Calculated properties

Compound, Space group, Method, Result, lab value
nickel manganese oxide (NiMnO3), "Pnna, #52", r²SCAN+U, net magnetization 0.00 μ_B/atom, "NiMnO3 (R-3): saturation moment per atom 0.088 μB (298 K, room temperature, not ground state)"
barium copper oxide (BaCuO2), "Pnma, #62", HSE06, maximum atomic magnetic moment μ_max 0.64 Bohr magnetons; volume magnetization μ_0M 0.00 T; energy of the lowest non-ferromagnetic order relative to the ferromagnetic state -1 meV per magnetic atom, -